First-principles data

YNi$_{4}$Zn (0 1 0) surface (Cmmm, orthorhombic) by RPBE → hydrogen adsorption energy calculated with the RPBE functional -0.45 eV, nitrogen adsorption energy calculated with the RPBE functional -0.29 eV, DFT-RPBE ΔΔE_ads(H − N) -0.16 eV
ZnGa$_{2}$TeSe$_{3}$ (P1, triclinic) by r²SCAN+rVV10 → formation energy -0.67 eV atom⁻¹
Al$_{2}$(TeO$_{3}$)$_{3}$ (P6$_{3}$/m, hexagonal) by derived from HSE06, and from the study of self-trapping (r²SCAN+rVV10, with the carrier's self-interaction removed), with any spin-orbit correction → theoretical energy gap, corrected for any spin-orbit coupling, minus the depth of the self-trapped hole (STH) state measured from the VBM 2.96 eV
TiTa$_{5}$Re$_{10}$N$_{24}$ (C2/m, monoclinic), rich: N by PBEsol → surface energy of the most stable facet and termination in the N-rich limit 0.81 J/m², work function of the most stable termination of the lowest-energy surface in the N-rich limit 7.17 eV
Cu2CdO4 (P2/c) by r2SCAN → theoretical energy band gap 0.28 eV
Sc$_{2}$Si$_{2}$Te$_{3}$Se$_{2}$S (P1, triclinic) by HSE06 → theoretical energy band gap 1.70 eV
BaCa$_{7}$Mn$_{15}$BeP$_{16}$ (1 1 1) surface (Cm, monoclinic) by r2SCAN → surface energy γ 0.66 J/m²
MgZn$_{3}$(SeH)Se$_{3}$Cl (0 0 1) surface (P2$_{1}$/m, monoclinic) by r²SCAN+rVV10 → ionization potential (semilocal DFT) 6.18 eV, electron affinity (semilocal DFT) 3.75 eV